Computed values

Formula; Symmetry; System; Theory; E_form [eV/atom]; experimental value
AlSnAsSe; P4/mmm; -; DFT (PBEsol); -0.2; -
Ga2YN3; P21/m; -; DFT (PBEsol); -0.7; -
NiPdRu2Si8; P2/m; -; PET-OMat-S (machine-learned potential); -0.3; -
AlIn2Sb3; Cm; Cm-type order, 39% pairs of dissimilar atoms; DFT (PBEsol); -0.1; -
Ru4NbTi; F-43m; -; MACE-MPA-0 (machine-learned potential); -0.1; -
Zr2LaNaO6; Pmma; Pmma-type order, 67% pairs of dissimilar atoms; DFT (PBE); -3.2; -
trichromium silicide; Fm-3m; -; DFT (PBEsol); -0.2; Cr3Si (Pm-3n): formation enthalpy = -138 kJ/mol (298 K)
Si3GeN4SeO; P1; -; MACE-MPA-0 (machine-learned potential); -1.0; -